DFT results

monoclinic Lu$_2$MgTe$_4$(001) surface (P2/m, monoclinic) by r2SCAN+rVV10 => surface energy 0.41 J/m²
cubic SrPd$_4$Bi$_{12}$(111) surface (Im$\bar{3}$, cubic) by r2SCAN+rVV10 => surface energy 0.71 J/m²
triclinic Mg$_3$Al$_4$Mo(HPO$_4$)$_4$(PO$_4$)$_4$·8H$_2$O(1$\bar{1}$1) surface (P1, triclinic) by r2SCAN (remark: perhaps lowered by a distortion) => surface energy 0.60 J/m²
B2 ZrZn(111) surface by r2SCAN => surface energy 1.94 J/m²
NbPd2 (Immm), (001) surface by r2SCAN => surface energy 2.13 J/m²
La2Au5Ge3 (Ibam), (130) surface by r2SCAN => surface energy 0.89 J/m²
orthorhombic Y$_3$SiS$_2$(001) surface (Immm, orthorhombic) by r2SCAN+rVV10 => surface energy 1.23 J/m²
orthorhombic Ta$_4$Ga$_2$N(041) surface (Pbam, orthorhombic) by r2SCAN+rVV10 => surface energy 2.71 J/m²
PdAl2 (Fm-3m), (110) surface by r2SCAN => surface energy 1.39 J/m²
CuIn3P2Te2 (Fmm2), (100) surface by r2SCAN => surface energy 0.46 J/m²
trigonal CuNb$_2$CS$_2$(0001) surface (P3m1, trigonal) by PBEsol => surface energy 0.73 J/m²
tetragonal BeSiSb$_2$(213) surface (I$\bar{4}$2d, tetragonal) by r2SCAN+rVV10 (remark: may be polar) => surface energy 1.07 J/m²
LiPt3B (P-62m), (11-20) surface by r2SCAN => surface energy 1.61 J/m²
orthorhombic Y$_2$GaSbO$_7$(031) surface (Imma, orthorhombic) by r2SCAN (remark: may be polar) => surface energy 1.30 J/m²
orthorhombic Sb$_2$TeS$_5$(100) surface (Cmcm, orthorhombic) by r2SCAN+D4 => surface energy 0.10 J/m²
monoclinic Pd$_2$P$_2$O$_7$ (palladium pyrophosphate) (C2/c, monoclinic), (100) surface plane by r2SCAN => surface energy 0.74 J/m²
ZrNiGe2 (Pbam), (110) surface, no spin by r2SCAN => surface energy 1.41 J/m²
tetragonal Sr$_4$Bi$_2$O(001) surface (I4mm, tetragonal) by r2SCAN+rVV10 => surface energy 0.49 J/m²
hexagonal W$_2$Mn$_3$Si(11$\bar{2}$0) surface (P6$_3$/mmc, hexagonal) by r2SCAN => surface energy 2.44 J/m²
tetragonal CaMnFeGe$_2$(001) surface (I$\bar{4}$m2, tetragonal) by r2SCAN => surface energy 1.09 J/m²
orthorhombic MgCd$_3$S$_4$(100) surface (Pmn2$_1$, orthorhombic) by r2SCAN => surface energy 0.49 J/m²
cubic PmAg$_4$Cd(111) surface (F$\bar{4}$3m, cubic) by r2SCAN => surface energy 1.04 J/m²
alpha-manganese sulfide(100) surface by r2SCAN+rVV10 => surface energy 0.62 J/m²
BaGaSiH (P3m1), (10-11) surface by r2SCAN (remark: may be polar) => surface energy 0.75 J/m²